Within GGA-PBEsol, potassium telluride (KTe₃) [C2/m] is found to have a mean atomic volume of 39 Å³/atom.

Within GGA-PBEsol, the Mn-Fe-Pt compound Mn₃FePt₄ [P4/mmm] (remark: not the ground state) is found to have a lowest ω_opt(Γ) (< 0 if imaginary) of 54.62 1/cm.

Within vdW-DF, FeCo4Pt6Rh [Pmm2] is found to have a total magnetic moment per atom of 1.0 Bohr magnetons per atom.

Within PET-MAD-S 1.6 (machine-learned potential), the Rh-Al compound Rh₇Al [Fm-3m] (-2.25% biaxial strain parallel to (001)) is found to have a mean atomic volume of 13 Å³/atom.

Within r²SCAN, the Ag-Cu-Al compound AgCu₃Al₆ [P3m1] is found to have a density of states N(E) averaged over approximately E_F ± 0.2 eV of 0.225 states/eV per atom.

the Y-Co-Pt compound Y₃Co₇Pt₂ [R-3m] was studied in GGA-PBEsol, where its total magnetic moment per atom equals 0.7 Bohr magnetons per atom.

Within GW (G0W0@r²SCAN), C₅H₄N₂O₃Se₂ [P-1] is found to have a calculated direct band gap of 4.504 eV.

ordered Zn₀.₅Cd₀.₅Te [P-4m2] was studied in bond-order (force field), where its mean atomic volume equals 31 Å³/atom.